PdPt2Si4 in #166 by r²SCAN → volume 15.9 A^3/atom
V2ReS4Se2 in P3m1 by HISS → magnetic moment per atom 0.33 Bohr magnetons per atom